Simulation summary

At the DFT-r2SCAN level, SnCo (Pm-3m) shows a D(E) averaged from about 0.2 eV below to about 0.2 eV above EF of 0.298 states/eV per atom, an average Fermi velocity of 6.426 10⁵ m/s, a spin polarization around the Fermi energy of 40.53 %, a Hill-averaged shear modulus GH of 15.54 GPa, a Hill-averaged Young's modulus of 44.91 GPa and a C11 of 211.4 GPa.
According to DFT-PBE, Ba3PbS4 (Pm-3m) has a volume of 31.7 Å³ per atom.
At the DFT-r2SCAN level, TiZrN₂ (P4/mmm) shows a volume of 10.9 Å³ per atom.
According to DFT (LDA), Cd2SeTe (P3m1) (at 4 GPa) has a lowest ω_opt(Γ) (< 0 if imaginary) of 10.54 cm⁻¹.
According to rev-vdW-DF2, MoWSe₂Te₂ (P3m1) (under uniaxial strain of -0.75% in the [11-20] direction) has a cell parameter a of 3.415 Å, a c-axis lattice parameter of 13.61 Å, a ρ_calc of 8.407 g/cm^3, an average nearest-neighbor distance ⟨dNN⟩ of 2.610 Å, a d_min(W–first shell) of 2.558 Å and a maximum distance from W to its first-shell neighbors of 2.728 Å.
At the DFT-r2SCAN level, CsSb2Se4 (P-1) (+3% biaxial strain in the (001) plane, other dimensions held) shows a hole effective mass (harmonic mean over directions) of 0.900 m_e.
At the revTPSS level, ZnMg₃O₄ (P3m1) shows a calculated bandgap of 2.02 eV.
At the DFT-PBEsol level, AlGaNSb (R3m) (remark: doubtful) shows a D(E) averaged from about 0.2 eV below to about 0.2 eV above EF of 0.249 states/eV per atom and an average Fermi velocity of 8.830 10⁵ m/s.